First-principles data

Compound; Symmetry; Method; Calculated energy gap [eV]; measured
Ag2AlPbSe4; #23; HSEsol; 0.00; -
orthorhombic LaLuO3; -; DFT-r2SCAN; 4.73; optical gap = 5.6 eV (perovskite)